According to DFT (r2SCAN), RuSi2TiY2 (P-4m2) has an interband imaginary permittivity ε″ at 3 eV of 13 and an interband imaginary permittivity ε″ at 5 eV of 8.1. According to DFT (r2SCAN), Nb3Ir (Pm-3n) has an interband imaginary permittivity ε″ at 3 eV of 22 and an interband imaginary permittivity ε″ at 5 eV of 14. According to DFT (r2SCAN), AlCuHf4N2 (P-6m2) has an interband imaginary permittivity ε″ at 3 eV of 15 and an interband imaginary permittivity ε″ at 5 eV of 6.5. At the r2SCAN+rVV10 level, AsGaLa2 (Cmcm) shows an interband imaginary permittivity ε″ at 0.5 eV of 17, an interband imaginary permittivity ε″ at 0.75 eV of 13, an interband imaginary permittivity ε″ at 1 eV of 7.8, an interband imaginary permittivity ε″ at 1.25 eV of 12, an interband imaginary permittivity ε″ at 1.5 eV of 11 and an interband imaginary permittivity ε″ at 2 eV of 12. At the DFT (r2SCAN) level, Ca2Pt7ScSi3 (I-4m2) shows an interband imaginary permittivity ε″ at 3 eV of 13 and an interband imaginary permittivity ε″ at 5 eV of 7.8. At the DFT (r2SCAN) level, RbIn4 (I4/mmm) shows an interband imaginary permittivity ε″ at 3 eV of 12 and an interband imaginary permittivity ε″ at 5 eV of 3.5. According to DFT (r2SCAN), FeIrSnTi (F-43m) has an interband imaginary permittivity ε″ at 0.5 eV of 47, an interband imaginary permittivity ε″ at 0.75 eV of 27, an interband imaginary permittivity ε″ at 1 eV of 18, an interband imaginary permittivity ε″ at 1.25 eV of 22, an interband imaginary permittivity ε″ at 1.5 eV of 23 and an interband imaginary permittivity ε″ at 2 eV of 19. At the DFT (r2SCAN) level, AlBa2Pd2 (C2/c) shows an interband imaginary permittivity ε″ at 0.5 eV of 51, an interband imaginary permittivity ε″ at 0.75 eV of 48, an interband imaginary permittivity ε″ at 1 eV of 37, an interband imaginary permittivity ε″ at 1.25 eV of 25, an interband imaginary permittivity ε″ at 1.5 eV of 18 and an interband imaginary permittivity ε″ at 2 eV of 13. According to DFT (r2SCAN), Ba2Mg3Pd2 (C2/m) has an interband imaginary permittivity ε″ at 0.5 eV of 57, an interband imaginary permittivity ε″ at 0.75 eV of 51, an interband imaginary permittivity ε″ at 1 eV of 37, an interband imaginary permittivity ε″ at 1.25 eV of 26, an interband imaginary permittivity ε″ at 1.5 eV of 19 and an interband imaginary permittivity ε″ at 2 eV of 10. According to DFT (r2SCAN), RbAlSi (P4/nmm) has an interband imaginary permittivity ε″ at 3 eV of 18 and an interband imaginary permittivity ε″ at 5 eV of 7.8. At the DFT (r2SCAN) level, BiPd3Te (P2/m) shows an interband imaginary permittivity ε″ at 3 eV of 8.2 and an interband imaginary permittivity ε″ at 5 eV of 5.9. At the DFT (r2SCAN) level, GaLa2Zn3 (Fmmm) shows an interband imaginary permittivity ε″ at 0.5 eV of 71, an interband imaginary permittivity ε″ at 0.75 eV of 35, an interband imaginary permittivity ε″ at 1 eV of 28, an interband imaginary permittivity ε″ at 1.25 eV of 25, an interband imaginary permittivity ε″ at 1.5 eV of 22 and an interband imaginary permittivity ε″ at 2 eV of 16. According to DFT (r2SCAN), B2NiTa2 (Immm) has an interband imaginary permittivity ε″ at 0.5 eV of 36, an interband imaginary permittivity ε″ at 0.75 eV of 36, an interband imaginary permittivity ε″ at 1 eV of 34, an interband imaginary permittivity ε″ at 1.25 eV of 30, an interband imaginary permittivity ε″ at 1.5 eV of 23 and an interband imaginary permittivity ε″ at 2 eV of 17. According to DFT (r2SCAN), Ta5Zr (Cmmm) has an interband imaginary permittivity ε″ at 0.5 eV of 110, an interband imaginary permittivity ε″ at 0.75 eV of 50, an interband imaginary permittivity ε″ at 1 eV of 22, an interband imaginary permittivity ε″ at 1.25 eV of 14, an interband imaginary permittivity ε″ at 1.5 eV of 10 and an interband imaginary permittivity ε″ at 2 eV of 6.7. According to DFT (r2SCAN), Cu2RhSc3 (P-3m1) has an interband imaginary permittivity ε″ at 3 eV of 7.7 and an interband imaginary permittivity ε″ at 5 eV of 11. At the DFT (r2SCAN) level, NbSe4 (P4/mcc) shows an interband imaginary permittivity ε″ at 3 eV of 12 and an interband imaginary permittivity ε″ at 5 eV of 11. At the DFT (r2SCAN) level, Al3RhZr2 (P6_3/mmc) shows an interband imaginary permittivity ε″ at 3 eV of 14 and an interband imaginary permittivity ε″ at 5 eV of 8.7. According to DFT (r2SCAN), Ag (R-3m) has an interband imaginary permittivity ε″ at 3 eV of 0.39 and an interband imaginary permittivity ε″ at 5 eV of 4.0. At the DFT (r2SCAN) level, IrMg2Si2 (C2/m) shows an interband imaginary permittivity ε″ at 3 eV of 16 and an interband imaginary permittivity ε″ at 5 eV of 8.0. According to DFT (r2SCAN), Mg2NSb (R-3m) has an interband imaginary permittivity ε″ at 3 eV of 5.2 and an interband imaginary permittivity ε″ at 5 eV of 11. According to DFT (r2SCAN), Fe5Ge (P-3m1) has an interband imaginary permittivity ε″ at 0.5 eV of 52, an interband imaginary permittivity ε″ at 0.75 eV of 45, an interband imaginary permittivity ε″ at 1 eV of 38, an interband imaginary permittivity ε″ at 1.25 eV of 29, an interband imaginary permittivity ε″ at 1.5 eV of 26 and an interband imaginary permittivity ε″ at 2 eV of 16. According to DFT (r2SCAN), BaRhN (P42/mmc) has an interband imaginary permittivity ε″ at 0.5 eV of 16, an interband imaginary permittivity ε″ at 0.75 eV of 8.8, an interband imaginary permittivity ε″ at 1 eV of 5.8, an interband imaginary permittivity ε″ at 1.25 eV of 6.1, an interband imaginary permittivity ε″ at 1.5 eV of 6.9 and an interband imaginary permittivity ε″ at 2 eV of 4.4. According to DFT (r2SCAN), CuNi6Zn5 (Immm) has an interband imaginary permittivity ε″ at 3 eV of 7.7 and an interband imaginary permittivity ε″ at 5 eV of 7.8. At the DFT (r2SCAN) level, Rb2Mg5Pb3 (I4/mmm) shows an interband imaginary permittivity ε″ at 0.5 eV of 7.7, an interband imaginary permittivity ε″ at 0.75 eV of 7.9, an interband imaginary permittivity ε″ at 1 eV of 9.2, an interband imaginary permittivity ε″ at 1.25 eV of 11, an interband imaginary permittivity ε″ at 1.5 eV of 17 and an interband imaginary permittivity ε″ at 2 eV of 24.